{"formula": "bare Cu(111)", "case": "ordered monolayer of the thiol C11H24OS (R-SH → RS* + ½ H2, R = 11-hydroxyundecyl), 4.55 molecules per nm², 1 per cell", "xc": "BEEF-vdW on rev-vdW-DF2 geometries", "remark": "not checked against measurements", "φ (uncoated substrate) [eV]": 4.98}
{"formula": "pristine (110) facet of Mo", "case": "ordered monolayer of the carboxylic acid C7H6O2 (R-COOH → RCOO* + ½ H2, R = phenyl), 2-molecule cell, 4.09 molecules/nm²", "xc": "BEEF-vdW on rev-vdW-DF2 geometries", "remark": "not checked against measurements", "φ (uncoated substrate) [eV]": 4.80}
{"formula": "pristine (111) facet of Au", "case": "ordered monolayer of the thiol C12H26S (R-SH → RS* + ½ H2, R = dodecyl), 2-molecule cell, 3.92 molecules/nm²", "xc": "rev-vdW-DF2", "remark": "not checked against measurements; without the herringbone reconstruction", "φ (uncoated substrate) [eV]": 5.49}
{"formula": "pristine (111) facet of Ni", "case": "ordered monolayer of the thiol C4H10S (R-SH → RS* + ½ H2, R = butyl), 1-molecule cell, 4.81 molecules/nm²", "xc": "optB88-vdW on rev-vdW-DF2 geometries", "remark": "not checked against measurements; noisy by about 0.05 eV", "φ (uncoated substrate) [eV]": 5.38}
{"formula": "pristine (0001) facet of Co", "case": "ordered monolayer of the amine C12H27N (R-NH2 → RNH2*, R = dodecyl), 1-molecule cell, 3.81 molecules/nm²", "xc": "optB88-vdW on rev-vdW-DF2 geometries", "remark": "not checked against measurements; noisy by about 0.05 eV", "φ (uncoated substrate) [eV]": 5.23}
{"formula": "bare TiN(100)", "case": "ordered monolayer of the alkyne C10H18 (R-C≡CH → RCC* + ½ H2, R = octyl), 3.2 molecules per nm², 2 per cell", "xc": "optB88-vdW on rev-vdW-DF2 geometries", "remark": "not checked against measurements; noisy by about 0.05 eV", "φ (uncoated substrate) [eV]": 3.19}
{"formula": "pristine (111) facet of Ir", "case": "ordered monolayer of the thiol C4H10S (R-SH → RS* + ½ H2, R = butyl), 1-molecule cell, 3.93 molecules/nm²", "xc": "optB88-vdW on rev-vdW-DF2 geometries", "remark": "not checked against measurements; noisy by about 0.05 eV", "φ (uncoated substrate) [eV]": 5.77}
{"formula": "pristine (0001) facet of Ru", "case": "ordered monolayer of the thiol C4H10S (R-SH → RS* + ½ H2, R = butyl), 2-molecule cell, 4.54 molecules/nm²", "xc": "optB88-vdW on rev-vdW-DF2 geometries", "remark": "not checked against measurements; noisy by about 0.05 eV", "φ (uncoated substrate) [eV]": 5.32}
{"formula": "pristine (111) facet of Rh", "case": "ordered monolayer of the thiol C4H10S (R-SH → RS* + ½ H2, R = butyl), 2-molecule cell, 4.6 molecules/nm²", "xc": "optB88-vdW on rev-vdW-DF2 geometries", "remark": "not checked against measurements; noisy by about 0.05 eV", "φ (uncoated substrate) [eV]": 5.47}
{"formula": "pristine (110) facet of W", "case": "ordered monolayer of the phosphonic acid C11H25O4P (R-PO(OH)2 → RPO3H* + ½ H2, R = 11-hydroxyundecyl), 1-molecule cell, 3.54 molecules/nm²", "xc": "optB88-vdW on rev-vdW-DF2 geometries", "remark": "not checked against measurements; noisy by about 0.05 eV", "φ (uncoated substrate) [eV]": 5.06}
{"formula": "pristine (111) facet of Ag", "case": "ordered monolayer of the thiol C2H6S (R-SH → RS* + ½ H2, R = ethyl), 2-molecule cell, 3.97 molecules/nm²", "xc": "rev-vdW-DF2", "remark": "not checked against measurements", "φ (uncoated substrate) [eV]": 4.79}